| crystal | symmetry | method | result | lab value |
|---|---|---|---|---|
| delta-MoN | P63mc | PBE0 | lattice constant a 5.695 Å; lattice constant c 5.602 Å | a = 5.725, c = 5.608 Å (hexagonal, superstructure cell with doubled axes) |
| cubic Sc2O3 | Ia-3 | revPBE | lattice constant a 9.956 Å | a = 9.86 Å |